First-principles data

a t-HfO$_{2}$ (110) slab in vacuum (P42/nmc, 6 cation layers) (indexed on a 3.6 × 3.6 × 5.2 Å cell, with 2 HF taken up on each face per 26 Å² cell) was studied in r2SCAN+rVV10 (remark: not checked against measurements; it may have no barrier to the lower form; sensitive to the arrangement of H; only metastable; the k-mesh can miss a band edge), where its EA (bulk band edge, mean of both faces) equals 2.30 eV.
the 6-cation-layer free-standing (001) slab of C2/m θ-Al$_{2}$O$_{3}$ (indexed on a 11.8 × 2.9 × 5.6 Å cell, 2×1 cell, with 2 NH3 taken up on each face per 34 Å² cell) was studied in one-shot HSE06 on r2SCAN+rVV10 orbitals and geometries (remark: not checked against measurements; sensitive to the arrangement of H; the k-mesh can miss a band edge), where its EA (bulk band edge, mean of both faces) equals 0.40 eV.
Within r2SCAN+rVV10, an m-ZrO$_{2}$ ($\bar{1}$11) slab in vacuum (P21/c, 2 cation layers) (in-plane lattice relaxed, with areas as cut, bare) (remark: not checked against measurements; the k-mesh can miss a band edge) is found to have an EA (bulk band edge, mean of both faces) of 2.98 eV.
a free-standing (111) film of 2 cation layers cut from monoclinic (P21/c) Hf0.5Zr0.5O2 (Hf and Zr in alternate planes, with 4 × (O replaced by 2 F) on each face per 49 Å² cell) was studied in r2SCAN+rVV10 (remark: not checked against measurements; it may have no barrier to the lower form; only metastable; the k-mesh can miss a band edge), where its electron affinity χ referenced to the bulk CBM on the side with the higher vacuum level equals 5.83 eV and its electron affinity (EA) based on the bulk conduction band edge, on the side where the vacuum level is lower equals 5.80 eV.
an isolated slab of 10 cation layers cleaved from bulk rutile TiO$_{2}$ (P42/mnm) along the (001) plane (bare) was studied in one-shot HSE06 on r2SCAN+rVV10 orbitals and geometries (remark: not checked against measurements; one-shot gaps come out too wide in this compound; the k-mesh can miss a band edge), where its χ (mean of both faces) equals 2.83 eV and its calculated energy band gap (counting any surface states) equals 4.15 eV.
Within r2SCAN+rVV10, a (100)-oriented freestanding β-Ga$_{2}$O$_{3}$ (C2/m) film 8 cation layers thick (indexed on a 12.2 × 3.0 × 5.8 Å cell, bare) (remark: not checked against measurements; the k-mesh can miss a band edge) is found to have an EA (bulk band edge, mean of both faces) of 4.39 eV.
Within r2SCAN+rVV10, a freestanding (110) film of cubic-phase CeO$_{2}$ (fluorite, space group Fm-3m) with a thickness of 7 cation layers (bare) (remark: not checked against measurements; the k-mesh can miss a band edge) is found to have an EA (bulk band edge, mean of both faces) of 3.32 eV.
Within one-shot HSE06 on r2SCAN+rVV10 orbitals and geometries, a (11$\bar{2}$0) slab in vacuum with 10 cation layers cleaved from bulk wurtzite ZnO (space group P6_3mc) (with 4 H2O taken up on each face per 29 Å² cell) (remark: not checked against measurements; some molecules are loosely bound and turn easily; sensitive to the arrangement of H; the k-mesh can miss a band edge) is found to have an EA (bulk band edge, mean of both faces) of 4.87 eV.